Computed values

Crystal; Symmetry; System; Functional; Result
ReSTe; F-43m; -; HSE06; computed band gap Eg 0.54 eV
W₂V₂CN₃; No. 6; in the Nb₂V₂CN₃ lattice; r2SCAN; "⟨dNN⟩ 2.065 angstrom; mean W-site bond distance (CN = 6) 2.188 angstrom"